Computed values

BiMnO(BO3) (Pnma); r2SCAN+U; weak magnetisation μ0M 0 mT
Fe2O(O2)2 (Imm2); r2SCAN+U; weak magnetisation μ0M 3.8 mT